Sn2Y in Cmmm by r²SCAN => interband ε_2 at 3 eV 16, interband ε_2 at 5 eV 8.5
AlGa7Ca2 in P-4m2 by r²SCAN => interband ε_2 at 3 eV 22, interband ε_2 at 5 eV 5.4
HfSbTe in Immm by r²SCAN+rVV10 => interband ε_2 at 0.5 eV 30, interband ε_2 at 0.75 eV 23, interband ε_2 at 1 eV 17, interband ε_2 at 1.25 eV 17, interband ε_2 at 1.5 eV 25, interband ε_2 at 2 eV 16
Cr3VHf2 in R-3m by r²SCAN => interband ε_2 at 3 eV 19, interband ε_2 at 5 eV 8.0
Tl2Pd3Sr in P6/mmm by r²SCAN => interband ε_2 at 0.5 eV 34, interband ε_2 at 0.75 eV 24, interband ε_2 at 1 eV 23, interband ε_2 at 1.25 eV 28, interband ε_2 at 1.5 eV 27, interband ε_2 at 2 eV 15
In2Pd8Sc in C2/m by r²SCAN => interband ε_2 at 0.5 eV 90, interband ε_2 at 0.75 eV 58, interband ε_2 at 1 eV 37, interband ε_2 at 1.25 eV 28, interband ε_2 at 1.5 eV 23, interband ε_2 at 2 eV 19
Pd2MgSb in P4/mmm by r²SCAN => interband ε_2 at 3 eV 12, interband ε_2 at 5 eV 6.9
Al3Ho2Si2 in C2/m by r²SCAN => interband ε_2 at 3 eV 21, interband ε_2 at 5 eV 8.9